α-cristobalite SiO2(101) with 4.9 single silanols per nm², ordered monolayer of the aminosilane C14H16F17NSi (O-H* + R-SiMe2(NMe2) → O-SiMe2R* + HNMe2, R = 1H,1H,2H,2H-perfluorodecyl), 2.45 molecules per nm², 2 per cell
functional: optB88-vdW on rev-vdW-DF2 geometries
remark: this kind of calculation missed its lab check; such changes were mostly too negative
change in work function on coating (the step in the vacuum level, with no band bending): -0.08 eV